Compound & System & Theory & Remark & log10 uptake-rate ratio, Ru(0001) over SiO2, at 250 °C (lower bound) & log10 uptake-rate ratio, Ru(0001) over SiO2, at 350 °C (lower bound) & log10(uptake rate on Ru(0001) / uptake rate on SiO2) at 250 °C, upper limit & log10(uptake rate on Ru(0001) / uptake rate on SiO2) at 350 °C, upper limit \\
\hline
clean ruthenium (0001) versus OH-terminated amorphous SiO2 (4.1 OH/nm²) & initial uptake of tricarbonyl(trimethylenemethane)ruthenium after the inhibitor 1,2,4-triazole (100 Pa; a full layer wherever it stays), precursor partial pressure 10 Pa & transition-state theory on rev-vdW-DF2//r2SCAN+rVV10 (no better than guessing on published processes) & this method missed its lab check on sticking probabilities; first steps on ideal surfaces, not a film's selectivity; one patch of a glass that a learned potential made; the limits are for a further step that takes 1 s or no time; the reference surface relaxed to a lower form; the slab has a lower form; this approach missed its lab check on selectivity; uptake on Ru(0001) may be too high & -2.0 & -2.9 & 0.3 & 2.6 \\